Computed values

| Crystal | Symmetry | expt. | Functional | Result |
|---|---|---|---|---|
| C12H11NO3S2 | P21 | - | r2SCAN with spin–orbit coupling | spin-orbit-induced spin splitting in the valence band 2 meV; conduction-band spin splitting 1 meV |
| NiZnAl4 | I41/amd | - | DFT (r2SCAN) | average imaginary part of the interband relative permittivity (800–2500 nm) 13 |
| MgZnGe2O6 | C2/c | - | DFT (r2SCAN) | bulk modulus B 109 GPa |
| Cs2Ce4Cu4S9 | C2/m | - | DFT (r2SCAN) | N_5d(EF) of Ce in states/(eV·Ce atom) 0.039; N_4f(EF) of Ce in states/(eV·Ce atom) 0.89; N_3d(EF) of Cu in states/(eV·Cu atom) 0.007; N_3p(EF) of S in states/(eV·S atom) 0.003 |
| Sr3IrC4 | C2/m | - | DFT (r2SCAN) | V/N 18.9 Å3/atom |
| Nb2V3Rh | P63/mmc | - | DFT (r2SCAN) | average atomic basin volume of niobium from Bader analysis 16.1 Å^3; average atomic basin volume of vanadium from Bader analysis 12.7 Å^3; average atomic basin volume of rhodium from Bader analysis 20.4 Å^3 |
| Tl(NH3)2Br | C2/c | - | r2SCAN+rVV10 | EFG Vzz (Tl) -20.3 ×10²¹ V/m²; asymmetry parameter η of the Tl EFG tensor 0.52; EFG Vzz (N) -6.48 ×10²¹ V/m²; asymmetry parameter η of the N EFG tensor 0.11; magnitude of the N quadrupole coupling constant 3.21 MHz; highest nuclear quadrupole resonance frequency of nitrogen 2.49 MHz |
| RbTlMoO4 | P21/m | - | DFT (r2SCAN) | number of 4d electrons per molybdenum atom in filled states 3.5; occupied Mo 4d band center relative to the valence band maximum -4.02 eV; number of 2p electrons per oxygen atom in filled states 4.8; occupied O 2p band center relative to the valence band maximum -2.36 eV |
| MgPdAl3 | Pnma | - | DFT (r2SCAN) | E_form -0.39 eV per atom |
| black P | Cmce | bulk modulus = 30 GPa (black) | r2SCAN+rVV10 | bulk modulus B 35 GPa |
| Fe5O(PO4)3 | P21/m | - | r2SCAN+U | number of 3d electrons per iron atom in filled states 6.1; occupied Fe 3d band center relative to the valence band maximum -4.07 eV; number of 3p electrons per phosphorus atom in filled states 1.0; occupied P 3p band center relative to the valence band maximum -6.86 eV; number of 2p electrons per oxygen atom in filled states 5.1; occupied O 2p band center relative to the valence band maximum -4.64 eV |
| MnNi15Zn4 | P4/mmm | - | DFT (r2SCAN) | N_3d(EF) of Mn in states/(eV·Mn atom) 0.40; N_3d(EF) of Ni in states/(eV·Ni atom) 0.65; N_3d(EF) of Zn in states/(eV·Zn atom) 0.024 |
| La2Pd3Al4Ge | P-4m2 | - | DFT (r2SCAN) | Drude plasma frequency 3.93 eV; r.m.s. Fermi speed 4.53 ×10⁵ m/s; bulk resistivity × electron mean free path 15.6 ×10⁻¹⁶ Ω m²; minimum plasma frequency 2.10 eV; maximum Drude plasma frequency 4.58 eV; ρλ along the most favorable axis 11.8 ×10⁻¹⁶ Ω m² |
| TaNbIr2 | P4/mmm | - | DFT (r2SCAN) | Fermi-level DOS including spin-orbit effects 0.74 per eV per atom; spin-orbit-corrected cohesive energy E_coh 7.28 eV per atom |
| AgCrTiS4 | P2 | - | DFT (r2SCAN) | logarithmic volume derivative of the magnetic moment 0.22; bulk modulus B 54.1 GPa |
| HoFe6Sn6 | Immm | - | DFT (r2SCAN) | average atomic basin volume of holmium from Bader analysis 16.3 Å^3; average atomic basin volume of iron from Bader analysis 13.6 Å^3; average atomic basin volume of tin from Bader analysis 21.4 Å^3 |